## SnPt2Sc2Te (P-4m2)
r²SCAN+rVV10 results
density: 9.41 g/cm³
energy above competing phases: -1 meV/atom
cohesive energy: 5.64 eV/atom

## Na4W5S20 (P1)
r²SCAN+rVV10 results
density: 4.14 g/cm³
cohesive energy: 4.44 eV/atom

## LuB3C3 (P-62m)
r²SCAN results
density: 5.27 g/cm³
energy above competing phases: 48 meV/atom
cohesive energy: 6.86 eV/atom

## ilmenite SnTiO3
r²SCAN+U+rVV10 results
density: 4.68 g/cm³
energy above competing phases: 30 meV/atom

## TcW7Lu15PbO48 (P1)
r²SCANh results
density: 9.63 g/cm³
energy above competing phases: 21 meV/atom

## Pt2Ti4N3 (P-3m1)
r²SCAN results
density: 9.94 g/cm³
energy above competing phases: 86 meV/atom
cohesive energy: 6.48 eV/atom
states at Fermi level: 0.50 per eV per atom

## In5Te6 (C2/m)
r²SCAN+rVV10 results
density: 6.65 g/cm³
energy above competing phases: 26 meV/atom
cohesive energy: 2.97 eV/atom
states at Fermi level: 0.25 per eV per atom

## Pt2Ni3Co (C2/m)
r²SCAN results
density: 13.81 g/cm³
states at Fermi level: 0.697 per eV per atom

## Ga2FeS4 (I-4)
r²SCAN results
density: 3.62 g/cm³
energy above competing phases: 9 meV/atom
cohesive energy: 3.91 eV/atom

## Ir5Mg3Sc8Ba2 (I4/mmm)
r²SCAN results
density: 6.74 g/cm³
energy above competing phases: 101 meV/atom
cohesive energy: 4.88 eV/atom
states at Fermi level: 0.64 per eV per atom

## ZrTiN2 (Fd-3m)
r²SCAN results
density: 6.43 g/cm³
energy above competing phases: 60 meV/atom
cohesive energy: 6.88 eV/atom
states at Fermi level: 0.39 per eV per atom

## Al2OsTh (Cmcm), non-spin-polarized
r²SCAN results
density: 9.96 g/cm³
cohesive energy: 5.84 eV/atom
states at Fermi level: 0.542 per eV per atom

## Mo6LaSe6S2 (R-3)
GGA-PBEsol results
density: 7.02 g/cm³
states at Fermi level: 0.45 per eV per atom

## Y2Co3Al9 (Cmcm)
r²SCAN results
density: 4.57 g/cm³
energy above competing phases: -5 meV/atom
cohesive energy: 4.44 eV/atom
states at Fermi level: 0.41 per eV per atom

## Hf5Sc4Ge8Se24 (Cm)
r²SCAN+D4 results
density: 5.77 g/cm³
energy above competing phases: 38 meV/atom

## W3Sc2C5 (R-3m)
r²SCAN results
density: 10.63 g/cm³
energy above competing phases: 97 meV/atom
cohesive energy: 7.32 eV/atom
states at Fermi level: 0.37 per eV per atom